- interstitial H near the interface of amorphous Al2O3 on β-Ga2O3(-201), 1.2 Å deep in the amorphous Al2O3 measured from interface #2, number of bonds: 1 to O for charge +1 e, 1 to Ga for charge -1 e: HISS (remark: one site in one model; a metastable level in HSE06; the same calculation in HSE06 missed its lab check) transition level above valence band of β-Ga2O3 (0/-1) 2.82 eV